crystal  symmetry  system  functional  remark  result  lab value
Ba2MnHgS4  P4/mmm  +4.5% shear deformation between [100] and [001]  revPBE  -  DOS within ~0.2 eV of EF 0.230 states/eV per atom; spin polarisation of the electronic states near the Fermi level -71.90 %; maximum local spin moment 3.907 μ_B  -
PtCu  P4/mmm  -  PBE  doubtful  DOS within ~0.2 eV of EF 0.876 states/eV per atom  -
MgGd2Ge2  P4/mbm  -0.75% uniaxial deformation along [001]  PBE  -  DOS within ~0.2 eV of EF 0.332 states/eV per atom; spin polarisation of the electronic states near the Fermi level -3.17 %; maximum local spin moment 6.812 μ_B; strain energy per atom 0.407 meV per atom; σ_uniaxial (tensile > 0) -0.734 GPa  -
AsTe  Fm-3m  -  PBEsol  doubtful  DOS within ~0.2 eV of EF 0.576 states/eV per atom; mean magnitude of the group velocity on the Fermi surface 14.31 10⁵ m/s  -
hexagonal Ni2In  P63/mmc  -  LAK  doubtful: the average over energy may be far from the value at the Fermi level itself, and can even change the other way  DOS within ~0.2 eV of EF 0.685 states/eV per atom  -
WMoGeSi3  Cm  -  MS2  -  DOS within ~0.2 eV of EF 0.094 states/eV per atom  -
La2FeAlO6  R-3  -1.5% uniaxial strain along [0001]  PBEsol  -  DOS within ~0.2 eV of EF 0.825 states/eV per atom; spin polarisation of the electronic states near the Fermi level -33.98 %; σ_uniaxial (tensile > 0) -1.235 GPa  -
ZrWN2  P4/mmm  at 1.5 GPa  LAK  -  DOS within ~0.2 eV of EF 0.479 states/eV per atom; mean magnitude of the group velocity on the Fermi surface 6.259 10⁵ m/s  -
AgCu2Sn  F-43m  -  PBEsol  -  DOS within ~0.2 eV of EF 0.236 states/eV per atom; mean magnitude of the group velocity on the Fermi surface 11.20 10⁵ m/s  -
GaGe2SbTe5  P3m1  -  rVV10  -  DOS within ~0.2 eV of EF 0.329 states/eV per atom  -
WMo3N4  P-3m1  -1% (0001) biaxial strain  PBEsol  -  DOS within ~0.2 eV of EF 0.365 states/eV per atom; strain energy per atom 4.668 meV per atom; average in-plane stress (tensile positive) -7.845 GPa  -
Li2IrIn  F-43m  at 5 GPa  PBE  -  DOS within ~0.2 eV of EF 0.302 states/eV per atom; mean magnitude of the group velocity on the Fermi surface 8.156 10⁵ m/s  -
ZrCd2  I4/mmm  -1.5% (001) biaxial strain  LDA  -  DOS within ~0.2 eV of EF 0.630 states/eV per atom; mean magnitude of the group velocity on the Fermi surface 5.596 10⁵ m/s  -
Sc2PBr  P4/mmm  -  r2SCAN+rVV10  -  DOS within ~0.2 eV of EF 1.122 states/eV per atom; mean magnitude of the group velocity on the Fermi surface 2.794 10⁵ m/s  -
Ge2SiC  Pmm2  -  PBE  -  DOS within ~0.2 eV of EF 0.229 states/eV per atom; mean magnitude of the group velocity on the Fermi surface 9.129 10⁵ m/s  -
TaNb2N3  Cm  (001) biaxial strain, ε∥ = -2.4%, ε⊥ = 0  PBEsol  -  DOS within ~0.2 eV of EF 0.093 states/eV per atom; strain energy per atom 35.14 meV per atom; average in-plane stress (tensile positive) -22.99 GPa  -
CoAu2CuSn4  P2/m  -0.75% uniaxial deformation along [001]  PBEsol  -  DOS within ~0.2 eV of EF 0.501 states/eV per atom; strain energy per atom 0.310 meV per atom; σ_uniaxial (tensile > 0) -0.716 GPa  -
BaVO2S  P4/mmm  -  RPBE  -  DOS within ~0.2 eV of EF 0.411 states/eV per atom; spin polarisation of the electronic states near the Fermi level 97.22 %; maximum local spin moment 1.088 μ_B  -
MoReTe4  P-6m2  at 6 GPa  LDA  -  DOS within ~0.2 eV of EF 0.586 states/eV per atom  -
TiC  Fm-3m  on the lattice of HfC  PBE  -  DOS within ~0.2 eV of EF 0.173 states/eV per atom; mean magnitude of the group velocity on the Fermi surface 5.351 10⁵ m/s; arithmetic mean of the Voigt and Reuss shear moduli 95.48 GPa; VRH-averaged elastic modulus E 219.4 GPa; elastic stiffness coefficient c11 177.3 GPa; elastic stiffness coefficient c12 67.46 GPa  unstrained TiC (face centered cubic, Fm-3m): shear modulus 186 GPa; unstrained TiC (phase not stated): Young's modulus 450 GPa (fibre, tensile)
HgBiS2  P3m1  -  PBE  -  DOS within ~0.2 eV of EF 0.424 states/eV per atom; mean magnitude of the group velocity on the Fermi surface 4.282 10⁵ m/s  -
TlGaSeTe  P4mm  -  PBEsol  -  DOS within ~0.2 eV of EF 0.403 states/eV per atom; mean magnitude of the group velocity on the Fermi surface 6.531 10⁵ m/s  -
HgTi3  Pm-3m  -  PBEsol  -  DOS within ~0.2 eV of EF 1.181 states/eV per atom; mean magnitude of the group velocity on the Fermi surface 2.327 10⁵ m/s  -
Co2CuAl2  R3m  using the Ag2CuAl2 cell parameters  PBEsol  -  DOS within ~0.2 eV of EF 0.869 states/eV per atom; spin polarisation of the electronic states near the Fermi level -53.03 %; maximum local spin moment 1.868 μ_B; direction-averaged Drude plasma frequency 5.606 eV; ħω_p,ab 5.671 eV; ħω_p,c 5.473 eV  -
Sr2TiNbO6  P4/mmm  -  LAK  -  DOS within ~0.2 eV of EF 0.221 states/eV per atom  -
SiSeH2  P4/mmm  -  rev-vdW-DF2  -  DOS within ~0.2 eV of EF 0.341 states/eV per atom; mean magnitude of the group velocity on the Fermi surface 6.781 10⁵ m/s  -
Bi3O4  -  2D sheet  LDA  -  DOS within ~0.2 eV of EF 0.167 states/eV per atom  -
AuTlO2  P4mm  -  rev-vdW-DF2  -  DOS within ~0.2 eV of EF 0.726 states/eV per atom; mean magnitude of the group velocity on the Fermi surface 3.614 10⁵ m/s  -
Cu2NF  P-4m2  at 5 GPa  PBEsol  -  DOS within ~0.2 eV of EF 0.309 states/eV per atom; mean magnitude of the group velocity on the Fermi surface 3.623 10⁵ m/s  -
Hf2Ag  I4/mmm  -  optB88-vdW  -  DOS within ~0.2 eV of EF 0.431 states/eV per atom; mean magnitude of the group velocity on the Fermi surface 4.642 10⁵ m/s  -
ZrC  P63/mmc  -  PBEsol  -  DOS within ~0.2 eV of EF 0.098 states/eV per atom  -
LaTiO2S  P4/mmm  -  PW91  -  DOS within ~0.2 eV of EF 0.392 states/eV per atom  -